Task: estimate the r2SCAN+rVV10 result for a surface Ru atom (bonded to 2 H and 9 Ru; level with the adsorbate-free surface's top heavy atom; one of 2 alike) beside reacted trisilylamine (split into H6NSi3 (on Ru) and 3 × H (on Ru)) on adsorbate-free Ru(0001) (adsorbed at a surface density of 0.99 × 10¹⁴ per cm²) (remark: other products may be lower).
Answer: minimum Ru–H bond length 1.94 Å, largest bonded Ru–H distance 1.99 Å, d_min(Ru–Ru) 2.58 Å and max. Ru-Ru bond distance 2.73 Å